1. (11-20)-oriented ordered In0.5Al0.5N surface in P3m1, slab thickness = 6.6 Å: GGA-PBEsol mean distance to the nearest neighbour 1.903 Å, distance between the film's outermost nuclei 5.318 Å, shortest distance between two atoms 1.810 Å
2. NbWMo, (010) film, ca. 9 Å thick, in the ordered crystal's own setting, outermost Mo sites occupied by Co: GGA-PBE mean distance to the nearest neighbour 2.651 Å, height between the outermost atoms 6.882 Å, distance from a replaced site to the nearest atom of the rest of the film 2.513 Å
3. (11-20)-oriented Ti4CrFe2Ni surface in R3m, slab thickness = 6.3 Å: GGA-PBE (remark: doubtful) mean distance to the nearest neighbour 2.478 Å, distance between the film's outermost nuclei 4.256 Å, shortest distance between two atoms 2.396 Å
4. (110)-oriented Fe2PtPd surface in Pmmm, slab thickness = 4.3 Å: GGA-PBEsol mean distance to the nearest neighbour 2.505 Å, distance between the film's outermost nuclei 2.275 Å, shortest distance between two atoms 2.459 Å